DFT results

Cs2UMo3O12 (P2/c) | r2SCAN+U | valence band effective density of states N$_v$ at 300 K: 6.7e+19 cm⁻³ | VB1–VB2 splitting in the spin channel of the VBM: 0.18 eV | absolute VBM↑–VBM↓ separation: 0.39 eV
ZnMnO(AsO$_4$) (Pnma) | r2SCAN+U | valence band effective density of states N$_v$ at 300 K: 1.9e+19 cm⁻³ | VB1–VB2 splitting in the spin channel of the VBM: 0.48 eV | absolute VBM↑–VBM↓ separation: 1.36 eV
barium nickel rhenium oxide Ba$_4$NiRe$_2$O$_{12}$ (R-3m) | r2SCAN+U | valence band effective density of states N$_v$ at 300 K: 5.6e+20 cm⁻³ | VB1–VB2 splitting in the spin channel of the VBM: 0.00 eV | absolute VBM↑–VBM↓ separation: 0.02 eV
C$_{10}$H$_{24}$N$_2$NiO$_6$ (C2) | r2SCAN+rVV10 | valence band effective density of states N$_v$ at 300 K: 1.6e+20 cm⁻³ | VB1–VB2 splitting in the spin channel of the VBM: 0.52 eV | absolute VBM↑–VBM↓ separation: 0.39 eV